DFT results

With r2SCAN meta-GGA, we obtain for the point defect Li_Ag in La₅Ag₂Sb (I4/mcm) (1 out of 8) a cell parameter a of 8.607 Å, a length of lattice vector c of 13.47 Å, a mean distance between the dopant and its 9 nearest neighbours of 3.305 Å and a change in cell volume per atom of 0.036 %.